LDA predicts that ScNbN2 (P-6m2, #187) (remark: doubtful: it includes the strain energy of another functional's geometry) has an energy relative to the P63/mmc order of 177.8 meV/atom.

BEEF-vdW predicts that Sc2GeTe (P3m1, #156) (P3m1 atomic arrangement with 25% mixed pairs) (remark: doubtful: it includes the strain energy of another functional's geometry) has an energy relative to the P63/mmc order of 126.8 meV/atom.